compound; space group; system; method; remark; surface energy σ [J/m^2]
InBi (indium monobismuthide); P-6m2, #187; (11-20) slab, film thickness 12.0 Å; AM05; doubtful: it includes the strain energy of another functional's geometry; 0.4